harmonic transition-state theory on RPBE//rev-vdW-DF2 gives the surface reaction SiH_ad → H_ad + Si_ad on Mo(110) in the presence of 10.7 preadsorbed O per nm² (1.12 nm² surface supercell) (remark: the layer has a lower arrangement that the search missed; the barrier may be far too high, as the path may not begin at the reactant's lowest pose; the layer rearranges into a higher form than its reference, and a lower one may exist; the saddle is mainly another motion than the bond's breaking) a log10(kf/s⁻¹) at 200 °C of 6.7, a log10(kf/s⁻¹) at 300 °C of 7.8 and a log10(kf/s⁻¹) at 400 °C of 8.6.
harmonic transition-state theory on rev-vdW-DF2 gives the surface reaction CCHC(C)CHCHCC_ads → CCHCHC(C)CHC_ads + C_ads over Ru(0001) (remark: this method missed its lab check on barriers) a log10(kf/s⁻¹) at 200 °C of 3.0, a log10(kf/s⁻¹) at 300 °C of 4.8, a log10(kf/s⁻¹) at 400 °C of 6.1 and a lg(k_rev/s⁻¹) at 300 °C, site-normalised, unit coverages of -0.5.
harmonic transition-state theory on optB88-vdW//rev-vdW-DF2 predicts that the reaction Rh(cod)(Cp)* → Rh(Cp)* + cod* on Rh(211) (cod: 1,5-cyclooctadiene) (remark: the same calculation in rev-vdW-DF2 missed its lab check on barriers; DFT didn't follow the whole path) has a log10(kf/s⁻¹) at 200 °C of 9.5, a log10(kf/s⁻¹) at 300 °C of 10.2, a log10(kf/s⁻¹) at 400 °C of 10.7, a lg(k_rev/s⁻¹) at 300 °C, site-normalised, unit coverages of -4.0 and a log10 of the reactive sticking coefficient at 300 °C of 0.0.